compound & symmetry & case & theory & remark & result \\
\hline
CdHgSe2 & Pmn21 & (110) surface, 11.4 Å film & HSE06 & - & IP 6.0 eV \\
ordered Hf$_{0.5}$Ti$_{0.5}$O$_2$ & Pmc2$_1$ & (1 1 0) surface, 7.1 Å film & PBEsol & - & avg. NN distance r$_{NN}$ 1.863 Å; slab thickness between the outermost nuclei 5.829 Å; min. internuclear distance 1.779 Å \\
Rb$_2$SbBr$_6$ & Fm$\bar{3}$m & neutral carbon in an interstitial position, 36-atom cell, from the pure elements & RPBE & doubtful: it includes the strain energy of another functional's geometry & formation energy 3.7 eV \\
LiBiCl2Br2 & Cmmm & sheet, 5 layers & PBEsol+D3(BJ) & - & conduction band minimum below the vacuum level 4.3 eV \\
ordered Hf$_{0.25}$Zr$_{0.5}$Ti$_{0.25}$O$_2$ & C222 & - & HSE06 & - & calculated widest band gap in the vicinity of the Fermi level 4.590 eV; calculated energy separation between the highest filled and lowest empty states 4.590 eV \\
Nb2CN & R-3m & (10-10) surface, 3.6 Å film & PBE & doubtful: it includes the strain energy of another functional's geometry & surface energy 2.3 J/m2 \\
cesium lead tin oxide Cs$_2$Pb$_2$Sn$_2$O$_7$ & P$\bar{3}$ & - & PBE & doubtful & hole eff. mass (directional harmonic avg.) 4.667 m_0 \\
Ta$_2$V intermetallic & Fmmm & - & PBEsol & - & V/N 16 Å^3/atom \\
titanium molybdenum nitride Ti$_3$MoN$_2$ & Imm2 & (0 1 0) surface, 8.3 Å film & optB86b-vdW & - & calculated electronic band gap 0.0 eV \\
ordered CsCl$_{0.5}$I$_{0.5}$ & R$\bar{3}$m & neutral chlorine self-interstitial, 28-atom cell & LDA & - & M$_{tot}$ per cell 1 μ_B; maximum spin magnetic moment on a single atom 0.269 μ_B \\
Bi3V3N8 & Pm & Hf substituting for V (site 3 of 3), 1 in 6 & PBEsol & doubtful: it includes the strain energy of another functional's geometry & substitution energy E$_{sub}$ -0.6 eV \\
RhPd2 & - & (0001) film, about 14 Å thick ({111} on the underlying cubic axes), with Cu for the outermost Pd & PBE & - & average DOS within approximately ±0.2 eV of the Fermi level 1.536 states/eV per atom; spin polarization near E$_F$ -13.43 %; maximum spin magnetic moment on a single atom 0.471 μ_B \\